First-principles data

Task: estimate the HSE06 hybrid DFT result for MgTaRh₂ [I4/mmm] (remark: doubtful: it includes the strain energy of another functional's geometry).
Answer: ΔE_f -0.76 eV per atom

Task: estimate the GGA-PBEsol result for v_O⁰ (site 3 of 6) in LiH₃Se₂O₆ [Pc] (relative to the pure elements, supercell of 48 atoms).
Answer: E_form 2.37 eV

Q: What does r2SCAN meta-GGA give for Sc₃Te₂Se₂ [C2/m]?
A: The volume per atom is 25.4 Å³ per atom.

Q: What does r2SCAN+SOC give for the (110) surface plane of Ba₅Ga [P4/mmm] (slab thickness = 5.8 Å)?
A: The work function φ is 2.31 eV.

Q: What does GGA-PBEsol give for Sr8Ir4Co3Pt [R3m]?
A: The mass density is 6.298 g cm⁻³, the average nearest-neighbor distance ⟨d_NN⟩ is 2.740 Å, the a is 8.339 Å, the c is 24.19 Å, the average distance d_avg from Pt to the 3 nearest atoms is 2.553 Å and the average distance d_avg from Co to the 3 nearest atoms is 2.362 Å.

Task: estimate the DFT-LDA result for the (112̄0) surface plane of TaFeB₄ [P6/mmm] (slab thickness = 9.3 Å) (remark: doubtful: it includes the strain energy of another functional's geometry).
Answer: surface formation energy 3.20 J m-2

Task: estimate the r2SCAN+rVV10 result for a neutral Ni vacancy (site 3 of 3) in Ni5ZnAl2 [Cmmm] (32-atom cell, from the pure elements).
Answer: E_form 1.62 eV

Task: estimate the WC result for a (010) film of HfCo₆Zn₅ (~12 Å thick ({110} of the parent cubic lattice), outermost Zn replaced by In) (remark: doubtful).
Answer: work function φ 4.38 eV